hybrid DFT (HSE06) run on amorphous SiO2 capped with amorphous Al2O3, Al atom (bonded to 4 O at 1.71 to 1.82 Å; 2.8 Å from the defect's centre; 3.0 Å into the amorphous Al2O3 from the interface) at an O vacancy with added H (charge +1; 0.3 Å into the amorphous Al2O3 from the interface) in a stack (remark: one small model of the interface; includes a wider rearrangement of the stack) finished: ground-state intrinsic atomic orbital charge q_IAO of Al = 1.38 e